RPBE predicts that the (11-20) surface of LiIr (P-6m2) (7.9 Å film) has a workfunction of 3.4 eV.
PBEsol gives trigonal HfZr₂N₃(101̄0) surface (P3̄m1) (slab thickness = 11.1 Å) a workfunction of 3.8 eV.
rev-vdW-DF2 predicts that a 2D sheet of rhombohedral VCrCl₆ (R3) (2-layer slab) has a workfunction of 6.1 eV.
PBE+D3(BJ) gives a sheet of Zr2SSe2Te (Pm) (1 layer) a workfunction of 5.0 eV.
LDA predicts that the (001) surface of V4GaS8 (F-43m) (9.6 Å film) (remark: doubtful) has a workfunction of 5.3 eV.
PBEsol gives orthorhombic MnCoPtNi(110) surface (Pmm2) (slab thickness = 4.3 Å) a workfunction of 5.0 eV.
HSE06 predicts that the (110) surface of TaAs (I41md) (3.6 Å film) has a workfunction of 4.4 eV.
PBE gives tetragonal NbP(110) surface (I4₁md) (slab thickness = 5.9 Å) a workfunction of 3.8 eV.
PBEsol predicts that a sheet of Hf3ZrSn4Se16 has a workfunction of 5.9 eV.
LDA gives rhombohedral Sn₄As₃(101̄1) surface (R3̄m) (slab thickness = 10.7 Å) a workfunction of 4.6 eV.
LDA predicts that trigonal Cu₂Al₃(101̄0) surface (P3̄m1) (slab thickness = 7.2 Å) has a workfunction of 4.6 eV.
PW91 gives hexagonal MoP(112̄0) surface (P6̄m2) (slab thickness = 9.7 Å) a workfunction of 4.6 eV.
r2SCAN gives the (100) surface of Sr2Pt2Cd (Immm) (4.5 Å film) a workfunction of 3.0 eV.
PBE predicts that the (0001) surface of β-Sn3N4 (P63/m) (5.2 Å film) has a workfunction of 5.7 eV.
PBEsol gives an Al_Ge center (site 3 of 3) in a sheet of GeAs (doped with 5.56% aluminum) a workfunction of 5.3 eV.
optB88-vdW predicts that a 2D sheet of rhombohedral FeBiSbTe₄ (R3m) (2-layer slab) has a workfunction of 4.5 eV.
PBEsol gives As substituting for Te (next to 3 Sb) in a sheet of BiSbSTe2 (7.14% As) (remark: doubtful: the k-mesh, or the interpolation on it, may be too coarse) a workfunction of 5.2 eV.
PBEsol predicts that tetragonal PtGe₄(101) surface (P4/nbm) (slab thickness = 7.6 Å) has a workfunction of 4.4 eV.
Experiment gives Pd2Si (P-62m) a work function of 5.1 eV (approximate mid-value of reported values). PBEsol predicts that hexagonal Pd₂Si(101̄0) surface (slab thickness = 11.2 Å) has a workfunction of 4.8 eV.
r2SCAN+D3(BJ) gives a 2D sheet of trigonal Sn₄S₄Te₃Se (P3m1) (1 ML) (remark: doubtful) a workfunction of 5.0 eV.
PBEsol predicts that hexagonal TaNbC₂(112̄0) surface (P6̄m2) (slab thickness = 5.5 Å) (remark: doubtful: the k-mesh, or the interpolation on it, may be too coarse) has a workfunction of 4.1 eV.
HSE03 gives a 2D sheet of trigonal Ge₃SSeTe (P3m1) (2-layer slab) (remark: doubtful) a workfunction of 6.2 eV.
WC gives hexagonal YNiAl(101̄0) surface (P6̄2m) (slab thickness = 6.0 Å) a workfunction of 2.4 eV.
PBEsol predicts that rhombohedral TiNiSi₄(112̄0) surface (R3̄m) (slab thickness = 7.3 Å) has a workfunction of 4.6 eV.